compound & symmetry & system & functional & remark & result \\
\hline
zinc-blende BP & F-43m & Co on B's site, charge +1, 1 unpaired electron, no free-carrier scattering, 1e20 defects/cm³ & PBEsol (partly with r2SCAN force constants) + T-matrix and Boltzmann transport & the same calculation in r2SCAN missed its lab check on dopants that give free carriers; leaves out scattering by the defect's spin or reorientation; rough, as its spin state depends on the k-points & mean phonon-defect scattering rate from the force-constant change alone (1.5 THz) 2.2 ns⁻¹; mean phonon-defect scattering rate from the force-constant change alone (2 THz) 9.9 ns⁻¹; mean phonon-defect scattering rate from the force-constant change alone (3 THz) 220 ns⁻¹; mean phonon-defect scattering rate from the force-constant change alone (4 THz) 380 ns⁻¹; mean phonon-defect scattering rate from the force-constant change alone (6 THz) 140 ns⁻¹; mean phonon-defect scattering rate from the force-constant change alone (8 THz) 130 ns⁻¹ \\
tetragonal (P42/nmc) ZrO2 with La on 6.25% of the cation sites, Al on 6.25% of the cation sites and compensating vacancies on 3.12% of the O sites & - & stress-free, one quasi-random Zr28La2Al2O62 cell & r2SCAN+rVV10 & this method missed its lab check; the polar phase is strongly distorted; the tetragonal cell is distorted, and is tetragonal only on average & energy relative to the polar Pca21 phase -57.0 meV per formula unit \\
CH2CHCH* + O* → CHCHCH* + OH* on Ni(111) & - & - & optB88-vdW//rev-vdW-DF2 & not checked against measurements & reaction energy (each species adsorbed separately) 0.08 eV \\
fourth intermediate in the aqueous cleavage of the Si-O bond of SiF2-O in the ring SiF2O(SiH2O)3 (a cluster model of SiO2) by HF & - & 3 further explicit waters, etchant at 1 mol/L, associative path; at this point: adduct & B3LYP-D4/C-PCM & - & Si-O distance (bond to the leaving group) 1.943 Å \\
gas-phase dissociation HfCl4(OMe2)⁻ → HfCl3(OMe2) + Cl⁻ & - & - & ωB97M-V//ωB97X-D3(BJ) & not checked against measurements & dissociation energy at 0 K 2.30 eV \\
alpha-quartz silicon dioxide & - & F dopant on an O site next to a F dopant on an O site, ground-state configuration in each charge state & HSE06 & the pair may not be bound; its two charges lie on unlike sites or axes; not checked against measurements & transition level above valence band (0/-2) 7.15 eV \\
free pair of neutral strontium and bismuth atoms & - & lowest electronic state found, interaction energy divided by the bare nuclear Coulomb repulsion & scalar-relativistic r2SCAN & not checked against measurements & screening function (0.8 Å apart) 0.0130; screening function (0.9 Å apart) 0.00912; screening function (1 Å apart) 0.00652 \\
surface reaction SiClF2* → SiF2* + Cl* on the Si-terminated IrSi(011) surface (axes b < a < c) & - & - & r2SCAN+rVV10//rev-vdW-DF2 & the same calculation in rev-vdW-DF2 missed its lab check & activation barrier from the adsorbed reactant 0.05 eV \\
gas-phase reaction [Sc(NEtMe)3]2 → 2 Sc(NEtMe)3 & - & - & ωB97M-V//PBE0-D3(BJ) & not checked against measurements & dissociation enthalpy at 298 K 253.1 kJ/mol; Gibbs energy of reaction at 298 K and 1 bar 187 kJ/mol; Gibbs energy of reaction at 500 K and 1 bar 140 kJ/mol; Gibbs energy of reaction at 700 K and 1 bar 95 kJ/mol \\
wurtzite GaN with 33.3% Gd on the cation sublattice & - & (0001) film, +2% biaxial strain, one Ga32Gd16N48 SQS & PBEsol & not checked against measurements & static permittivity perpendicular to c (at fixed strain) 13.13; static permittivity along c (at fixed strain) 17.42 \\
breaking of the silicon-silicon bond in Si(OH)3-SiH3 (a molecular model of silicon) by the OH⁻ ion in water & - & no further explicit waters, etchant at 1 mol/L, associative path & r2SCAN-D4/SMD//B3LYP-D4 & this method missed its lab check; with so few waters the separated reactants lie too high, so the etchant seems too reactive & Gibbs energy of the reactant complex relative to the separated reactants (25 °C) -64.9 kJ/mol; Gibbs energy of the first transition state relative to the separated reactants (Si-O forms, 25 °C) -7.0 kJ/mol; Gibbs energy of the first intermediate relative to the separated reactants (adduct, 25 °C) -42.1 kJ/mol; Gibbs energy of the second intermediate relative to the separated reactants (with the bond broken and a new group on the center, 25 °C) -84.3 kJ/mol; Gibbs energy of the third transition state relative to the separated reactants (H transfer, 25 °C) -83.2 kJ/mol; Gibbs energy of the product complex relative to the separated reactants (25 °C) -146.9 kJ/mol \\
amorphous indium gallium zinc oxide with an atomic ratio of In:Ga:Zn = 4:2:3 & - & In atom (bonded to 4 O; to 5 O without the defect; 2.43 Å from the defect) at an O vacancy (charge +2; the missing O was bonded to 2 In, 1 Ga and 1 Zn; nearest metals Ga at 2.1 Å, In at 2.4 Å, In at 2.5 Å, Zn at 2.7 Å and In at 3.0 Å) & r²SCAN & not checked against measurements; a learned potential made the glass; without the cell's charged background, about 0.2 eV higher per unit of positive charge; with the core hole its sign may differ & initial-state In 1s binding-energy shift (relative to its element's mean in the defect-free film) 0.66 eV; initial-state In 1s binding-energy shift (relative to the same atom without the defect) 0.47 eV \\